DFT results

Cr4Mo [I4/m], (110) surface, 9.1 Å film; r²SCAN+rVV10 (remark: doubtful: it includes the strain energy of another functional's geometry); surface energy: 3.85 J/m2
Mg2ScZn [P4mm], (110) surface, 13.3 Å film; LDA (remark: doubtful: it includes the strain energy of another functional's geometry); surface energy: 1.05 J/m2
ordered Mg0.5Zn0.5Sc [P4/mmm], (110) surface, 7.0 Å film; PET-OMAD-S (machine-learned potential); surface energy: 1.16 J/m2
Cu2LaY [Fm-3m], (110) surface, 12.4 Å film; MS-B86bl (remark: doubtful: it includes the strain energy of another functional's geometry); surface energy: 0.91 J/m2
K3Cl2I [P-3m1], (11-20) surface, 6.9 Å film; LDA (remark: doubtful: it includes the strain energy of another functional's geometry); surface energy: 0.30 J/m2
CoPTi [Pnma], (001) surface, 13.5 Å film; LDA (remark: doubtful: it includes the strain energy of another functional's geometry); surface energy: 3.19 J/m2
CdSn4Se5 [I4/m], (110) surface, 13.2 Å film; HSE06; surface energy: 0.14 J/m2
BiC3Ti4 [R-3m], (11-20) surface, 7.9 Å film; r²SCAN; surface energy: 2.27 J/m2
SnSeTe [C2/m], (110) surface, 11.4 Å film; PBEsol; surface energy: 0.32 J/m2
Pt8Ge [I4/mmm], (110) surface, 11.7 Å film; PBEsol; surface energy: 2.18 J/m2
Ca3FeN3 [Cmcm], (001) surface, 12.4 Å film; r²SCAN (remark: doubtful: it includes the strain energy of another functional's geometry); surface energy: 0.90 J/m2
TiVZn4 [P4/mmm], (110) surface, 3.8 Å film; WC (remark: doubtful: it includes the strain energy of another functional's geometry); surface energy: 2.04 J/m2
CuTa2W [P4/mmm], (110) surface, 9.2 Å film; HSE03 (remark: doubtful: it includes the strain energy of another functional's geometry); surface energy: 2.61 J/m2
BiCu3Sn2 [P63/mmc], (10-10) surface, 7.3 Å film; HISS (remark: doubtful: it includes the strain energy of another functional's geometry); surface energy: 0.57 J/m2
Mo3Cr [P4/mmm], (110) surface, 6.5 Å film; PBEsol; surface energy: 3.17 J/m2
B2CCeRh2 [I4/mmm], (100) surface, 5.7 Å film; PBEsol; surface energy: 2.30 J/m2
Nb5Mo4Co [P4/mmm], (110) surface, 4.5 Å film; vdW-DF3-opt1 (remark: doubtful: it includes the strain energy of another functional's geometry); surface energy: 2.69 J/m2
La2PSr [R3m], (11-20) surface, 6.1 Å film; r²SCAN; surface energy: 0.72 J/m2
AgPt2Ru3 [Cm], (010) surface, 5.4 Å film; HSE06 (remark: doubtful: it includes the strain energy of another functional's geometry); surface energy: 2.11 J/m2
Co2Ge3O8 [C2/m], (100) surface, 14.3 Å film; PET-OMat-S (machine-learned potential); surface energy: 0.47 J/m2
IrZr [Cmcm], (001) surface, 4.3 Å film; PET-MAD-S 1.6 (machine-learned potential); surface energy: 2.01 J/m2
BaN3W [C2/m], (010) surface, 5.8 Å film; HSE06; surface energy: 0.83 J/m2
AuNiPd2 [R-3m], (10-10) surface, 6.4 Å film; PBEsol; surface energy: 1.70 J/m2
AsGaInN [Pmc21], (110) surface, 9.9 Å film; PBEsol; surface energy: 0.66 J/m2
La4Mg3Sc [P4/mmm], (110) surface, 8.2 Å film; PBEsol; surface energy: 0.91 J/m2
Ti7Rh [Immm], (100) surface, 4.6 Å film; vdW-DF2 (remark: doubtful: it includes the strain energy of another functional's geometry); surface energy: 1.81 J/m2
Hg2SeTe3Zn2 [P3m1], (11-20) surface, 8.7 Å film; WC (remark: doubtful: it includes the strain energy of another functional's geometry); surface energy: 0.24 J/m2
Te [Pm-3m], (111) surface, 9.1 Å film; WC (remark: doubtful: it includes the strain energy of another functional's geometry); surface energy: 0.44 J/m2
AgAl2SiSr [Imm2], (010) surface, 6.6 Å film; r²SCAN; surface energy: 0.95 J/m2
F6MnNi [R-3], (11-20) surface, 12.4 Å film; PBEsol; surface energy: 0.91 J/m2
Hf8Sn [I4/mmm], (100) surface, 9.5 Å film; r²SCAN (remark: doubtful: it includes the strain energy of another functional's geometry); surface energy: 2.16 J/m2
CuPt-ordered In0.5Ga0.5Sb, (11-20) surface, 6.7 Å film; PBEsol; surface energy: 0.49 J/m2